formula, system, functional, remark, "B 1s binding energy (referenced to the vacuum level of the adsorbate-free surface, calibrated to one measured line) [eV]"
clean m-ZrO2(-111), "B atom (bonded to 3 Cl, and to O of the surface) of intact adsorbed BCl3, areal coverage of 0.75 per square nanometer", r2SCAN ΔSCF on r2SCAN+rVV10 geometries, "its lab check passed, but had no case like this", 197.64